Simulation summary

| Crystal | Space group | Method | Result |
|---|---|---|---|
| GaIn₃Pd₄ | #123 | r2SCAN | optical dielectric constant (real part, 633 nm) -4.3; imaginary permittivity ε″ at 633 nm 7.5 |
| Ir₃Ni | #44 | r2SCAN | net magnetic moment μ 0.5 Bohr magnetons per atom |
| CoFeGe₄ | #65 | r2SCAN | cell volume per atom 17 Å^3/atom |
| C₁₀H₁₀Br₄ | #14 | r²SCAN+rVV10 | m_h* along b 0.97 m_0; a-axis hole mass m_h,a 4.5 m_0 |